First-principles data

Q: What does SevenNet-0 (machine-learned potential) give for NaNCO (R3m) (+2.4% biaxial strain in the (0001) plane, other dimensions held)?
A: The energy relative to the unstrained cell is 2.531 meV/atom and the mean in-plane stress, positive in tension is 1.042 GPa.